First-principles data

Q: What does PBEsol give for KBrI$_6$ in #12?
A: The mean first-shell distance at the I site is 2.767 angstrom.